Simulation summary

When Ca₂NbIrO₆ [Fm3̄m] is calculated with r2SCAN, the calculated smallest direct gap is 1.915 eV. We ran PBE0-1/3 on Cd₄GeSiO₈ [P2/m] (+0.8% biaxial strain parallel to (010)) and found that its calculated smallest direct gap is 3.801 eV. When nitronium nitrate (dinitrogen pentoxide) [P6₃/mmc] is calculated with evGW@r2SCAN, the calculated smallest direct gap is 7.428 eV. When AlSiO₃ [P3̄1m] is calculated with QSGW, the calculated smallest direct gap is 9.529 eV. We ran LDA on CO₂ (carbon dioxide) [Pnma] (external pressure of 2 GPa) and found that its calculated smallest direct gap is 6.577 eV. When Mg2Zn2S3Te [R3m] (on the lattice of Mg2Cd2S3Te) is calculated with revM11, the calculated smallest direct gap is 6.254 eV. When 4H-zinc sulfide (uniaxial [11̄00] strain of -1%) is calculated with B3PW91, the calculated smallest direct gap is 3.536 eV. As measured, unstrained ZnS (4H, P63mc) has a band gap of 3.85 eV. We ran HSE06 on ordered In₀.₇₅Ga₀.₂₅S [P3m1] and found that its calculated smallest direct gap is 1.579 eV.